Simulation summary

AlZr3C2 MAX phase (No. 194), Sn_{Zr} center (6-fold site), 1 out of 18 by DFT (LDA) (remark: doubtful: it includes the strain energy of another functional's geometry) -> substitution energy 6.02 eV
cubic HfRu3C (hafnium ruthenium carbide) (No. 221), Sc_{Hf} center, 1 out of 8 by DFT-PBEsol -> density of states within about 0.4 eV of the Fermi energy 0.330 states/eV per atom
D022 Pd3Ta (No. 139), Be_{Pd} center (site 2 of 2), 1 out of 27 by PET-OMat-S (machine-learned potential) -> substitution energy 0.97 eV
Cs2MoF5 (P4/mmm), neutral Cs interstitial, 32-atom cell, from the pure elements by DFT-PBEsol -> defect formation energy 0.61 eV
tetragonal La-Rh-Pd-Ga compound LaRhPdGa2 (No. 129), Vac_{Rh}⁰ center, 30-atom supercell by r²SCAN+D3(BJ) -> density of states within about 0.4 eV of the Fermi energy 0.519 states/eV per atom
monoclinic Pd-Au-Sn compound Pd4AuSn (No. 12) by DFT-HSE06 -> density of states within about 0.2 eV of the Fermi energy 0.293 states/eV per atom
tetragonal Mg2AgAlSe4 (magnesium silver aluminum selenide) (No. 121) by DFT-PBEsol (remark: doubtful) -> hole eff. mass (directional harmonic avg.) 0.541 m_e
rhombohedral La-Pt-Pd-In compound LaPtPdIn(11-20) surface (No. 160), film thickness 9.2 Å by HSE12s+SOC -> density of states within about 0.2 eV of the Fermi energy 0.524 states/eV per atom
MgZn2-type Mg2Ba by DFT-PBEsol -> formation energy -0.10 eV atom⁻¹ [experiment: formation enthalpy -6.4 kJ/mol (MgZn2 type (C14), 298 K)]
tetragonal Mg-Hf-Bi compound MgHfBi (No. 139), Ti_{Hf} center, 1 out of 10 by PET-OMat-S (machine-learned potential) -> substitution energy 0.07 eV
orthorhombic Ca-Ag-Al compound Ca2AgAl7 (No. 21) by DFT-PBEsol -> density of states within about 0.4 eV of the Fermi energy 0.281 states/eV per atom
rhombohedral Sn3TeSe8 (No. 166), sheet, 1-layer by HSE06+D3(BJ) -> calculated direct band gap 1.553 eV